Calculated properties

When a complex of one nitrogen vacancy and 2 hydrogen atoms near the interface of Si3N4 on Si(001) (2.1 Å into the a-Si3N4 from interface 1) is calculated with DFT (r2SCAN) (remark: one site in one model; the defect moves or rebonds away from this site; includes a wider rearrangement of the stack; not checked against measurements), the binding energy (positive if bound) relative to 2 separate atoms of interstitial H 4.3 Å into the amorphous Si3N4 (Fermi level at the VBM of Si) is -0.05 eV, the binding energy (positive if bound) relative to 2 separate atoms of interstitial H 4.3 Å into the amorphous Si3N4 (Fermi level at mid-gap of Si) is 1.46 eV and the binding energy (positive if bound) relative to 2 separate atoms of interstitial H 4.3 Å into the amorphous Si3N4 (Fermi level at the CBM of Si) is 2.98 eV.